- Ni22Ge7Se4 in Amm2, orthorhombic: r2SCAN+rVV10 formation energy -0.24 eV/atom
- MgSiO3 post-perovskite in Cmcm: HSE06 calculated band gap 7.03 eV [expt.: MgSiO3 (enstatite, Pbca): band gap = 8.8 eV (300 K, normal-incidence specular reflectance)]